Compound, Case, Functional, Remark, Energy of the parent bulk crystal relative to the bulk monoclinic (P21/c) phase [meV per cation]
"substrate-free ZrO2 film 3 cation layers thick, cut parallel to the (101) plane of the non-polar Pbcn crystal", "hkl relative to a 5.0 Å × 5.6 Å × 5.2 Å cell, unpassivated", LDA on r²SCAN+rVV10 geometries, not checked against measurements, 198.1
suspended 6-cation-layer-thick membrane cut parallel to the (101) plane of polar orthorhombic HfO2 (Pmn2_1), "per 26 Å² surface cell, 1 O replaced with F on the negative polar face and as many F⁻ added to the positive one, axes of the 3.4 × 5.1 × 3.8 Å cell", PBEsol on r²SCAN+rVV10 geometries, not checked against measurements, 115.1
freestanding (101)-oriented tetragonal Hf0.5Zr0.5O2 (P42/nmc) thin film with a thickness of 5 cation layers, "indexed on a 3.6 × 3.6 × 5.2 Å cell, Hf and Zr in alternate planes, with 1 × (3 O replaced by 2 N) on each face per 45 Å² cell", LDA on r²SCAN+rVV10 geometries, not checked against measurements, 84.7